DFT results

We ran r2SCAN on a Zn atom (bonded to 5 O; 3.93 Å from the defect) at interstitial H (charge +1; as a hydroxyl; nearest metals Zn at 2.3 Å, Ga at 2.5 Å, In at 2.6 Å, Zn at 2.8 Å and In at 2.9 Å) in amorphous InGaZnO4 of low density (5.53 g/cm³) (remark: not checked against measurements; a learned potential made the glass; without the cell's charged background, about 0.2 eV higher per unit of positive charge; with the core hole its sign may differ) and found that its Zn 1s binding energy shift without final-state effects, relative to the Zn average in the defect-free film is -0.48 eV and its initial-state ΔBE(Zn 1s) vs. the same atom without the defect is 0.20 eV.